Computed values

MgSc3Ru2Ir2Zn4 (Cm) / GGA-PBEsol / cell volume per atom 15.3 Å3/atom
YRhZn$_{2}$Cd$_{2}$ (Imm2) / SOGGA / cell volume per atom 17.3 Å3/atom